Computed values

Formula, Space group, Case, Functional, Result
tungsten indium oxide (WInO4), No. 65, "(010)-oriented surface, 7.0 Å thin film", HSEsol, mean density of states in a window of roughly ±0.2 eV centred on E_F 0.366 states/eV per atom
Y2CBr2, No. 12, -, HSE06+D3, unit cell dimension a 3.741 Å; cell parameter along the c axis 29.66 Å; theoretical density 4.845 g/cc; average nearest-neighbor distance 2.674 Å; mean bond length at the Br site for 3-fold coordination 2.886 Å